{"formula": "PbTi2SnO6", "sg": "P4/mmm", "xc": "TPSS", "calculated energy band gap [eV]": 1.25}